Ta3VPt4Al4 (space group P-43m) was studied in r2SCAN, where its volume per atom equals 18 Å³ per atom.